ordered In₀.₅Ga₀.₅Sb₀.₂₅As₀.₇₅ (R3m); HSE03; calculated gap between filled and empty levels 0.000 eV
B35 FeGe, (101̄0) facet, 10.0 Å thick film; PBE; mean distance to the nearest neighbour 2.430 Å; distance between the film's outermost nuclei 8.670 Å; shortest distance between two atoms 2.371 Å